Computed values

Within r²SCAN, NaGa2Al2 (I4/mmm) is found to have a ρph(300 K) along the best-conducting direction (r2SCAN) of 6.65 uOhm cm, a resistivity ratio of the least conductive to the most conductive direction at the r2SCAN level of 4.06, a ρph(77 K) from Ziman's formula with r2SCAN of 1.15 uOhm cm, a temperature coefficient of the phonon-limited resistivity at 300 K in r2SCAN of 0.38 % per K, a Drude relaxation time at 300 K (r2SCAN) of 20.3 fs and a plasma energy ħω_p (r2SCAN) of 5.21 eV. Within r²SCAN, InY2H2 (I4/mmm) is found to have a ρph(300 K) along the best-conducting direction (r2SCAN) of 20.34 uOhm cm, a resistivity ratio of the least conductive to the most conductive direction at the r2SCAN level of 1.68, a ρph(77 K) from Ziman's formula with r2SCAN of 4.48 uOhm cm, a temperature coefficient of the phonon-limited resistivity at 300 K in r2SCAN of 0.371 % per K, a Drude relaxation time at 300 K of 14.1 fs and a plasma energy ħω_p (r2SCAN) of 3.84 eV. PtV7 (Im-3m) was studied in r²SCAN, where its ρph(300 K) along the best-conducting direction (r2SCAN) equals 23.00 uOhm cm. Within r²SCAN, ThBeSi (P-6m2) is found to have a ρph(300 K) along the best-conducting direction (r2SCAN) of 11.66 uOhm cm, a resistivity ratio of the least conductive to the most conductive direction at the r2SCAN level of 1.37, a ρph(77 K) from Ziman's formula with r2SCAN of 1.51 uOhm cm, a temperature coefficient of the phonon-limited resistivity at 300 K in r2SCAN of 0.41 % per K, a Drude relaxation time at 300 K of 42.1 fs and a plasma energy ħω_p (r2SCAN) of 3.01 eV. Within r²SCAN, Al2Th3Si3H (P-62m) is found to have a ρph(300 K) along the best-conducting direction (r2SCAN) of 35.34 uOhm cm, a resistivity ratio of the least conductive to the most conductive direction at the r2SCAN level of 1.33, a ρph(77 K) from Ziman's formula with r2SCAN of 6.32 uOhm cm, a temperature coefficient of the phonon-limited resistivity at 300 K of 0.38 % per K, a Drude relaxation time at 300 K (r2SCAN) of 11.4 fs and a plasma energy ħω_p (r2SCAN) of 3.18 eV. Within r²SCAN, ordered Hf0.5Ti0.5Os (Fm-3m) is found to have a ρph(300 K) along the best-conducting direction (r2SCAN) of 5.66 uOhm cm, a resistivity ratio of the least conductive to the most conductive direction at the r2SCAN level of 1, a ρph(77 K) from Ziman's formula with r2SCAN of 0.73 uOhm cm, a temperature coefficient of the phonon-limited resistivity at 300 K in r2SCAN of 0.38 % per K, a Drude relaxation time at 300 K of 84.4 fs and a plasma energy ħω_p (r2SCAN) of 3.20 eV. Al5CoSc (P4/mmm) was studied in r²SCAN, where its ρph(300 K) along the best-conducting direction (r2SCAN) equals 8.69 uOhm cm, its resistivity ratio of the least conductive to the most conductive direction at the r2SCAN level equals 2.39, its ρph(77 K) from Ziman's formula with r2SCAN equals 0.89 uOhm cm, its temperature coefficient of the phonon-limited resistivity at 300 K in r2SCAN equals 0.41 % per K, its Drude relaxation time at 300 K (r2SCAN) equals 23.4 fs and its plasma energy ħω_p (r2SCAN) equals 4.41 eV. Within r²SCAN, BePd2Li (Fm-3m) is found to have a ρph(300 K) along the best-conducting direction (r2SCAN) of 4.38 uOhm cm, a resistivity ratio of the least conductive to the most conductive direction at the r2SCAN level of 1, a ρph(77 K) from Ziman's formula with r2SCAN of 0.51 uOhm cm, a temperature coefficient of the phonon-limited resistivity at 300 K in r2SCAN of 0.41 % per K, a Drude relaxation time at 300 K (r2SCAN) of 25.0 fs and a plasma energy ħω_p (r2SCAN) of 6.68 eV. Within r²SCAN, γ-titanium monohydride (P4_2/mmc) is found to have a ρph(300 K) along the best-conducting direction (r2SCAN) of 16.59 uOhm cm. Within r²SCAN, antiperovskite SnSc3C is found to have a ρph(300 K) along the best-conducting direction (r2SCAN) of 25.50 uOhm cm, a resistivity ratio of the least conductive to the most conductive direction at the r2SCAN level of 1, a ρph(77 K) from Ziman's formula with r2SCAN of 2.27 uOhm cm, a temperature coefficient of the phonon-limited resistivity at 300 K in r2SCAN of 0.41 % per K, a Drude relaxation time at 300 K (r2SCAN) of 21.2 fs and a plasma energy ħω_p (r2SCAN) of 3.01 eV. ε-InNi (P6/mmm) was studied in r²SCAN, where its ρph(300 K) along the best-conducting direction (r2SCAN) equals 3.49 uOhm cm, its resistivity ratio of the least conductive to the most conductive direction at the r2SCAN level equals 7.26, its ρph(77 K) from Ziman's formula with r2SCAN equals 1.34 uOhm cm, its temperature coefficient of the phonon-limited resistivity at 300 K in r2SCAN equals 0.36 % per K, its Drude relaxation time at 300 K equals 22.3 fs and its plasma energy ħω_p (r2SCAN) equals 5.17 eV. ordered LiMg0.5Cd0.5 (Fm-3m) was studied in r²SCAN, where its ρph(300 K) along the best-conducting direction (r2SCAN) equals 8.09 uOhm cm, its resistivity ratio of the least conductive to the most conductive direction at the r2SCAN level equals 1, its Ziman resistivity ρe-ph at T = 77 K equals 1.33 uOhm cm, its temperature coefficient of the phonon-limited resistivity at 300 K in r2SCAN equals 0.37 % per K, its Drude relaxation time at 300 K (r2SCAN) equals 11.0 fs and its plasma energy ħω_p (r2SCAN) equals 7.42 eV.